{"formula": "scandium oxide (Sc₂O₃)", "sg": "R3̄", "xc": "CHGNet 0.3.0 (machine-learned potential)", "total energy with respect to the R3̄c structure [meV per atom]": 48.10}